DFT results

crystal	space group	case	method	result	measured
ordered Ta0.5Nb0.5C	P-6m2	under 5 GPa pressure	PBE	relative volume change -1.948 %	-
C16 Zr2Ni	-	+3% biaxial strain parallel to (001), zero out-of-plane strain	PBEsol	computed energy gap 0.0 eV	unstrained Zr2Ni (I4/mcm): band gap 0 eV (a metal, no gap)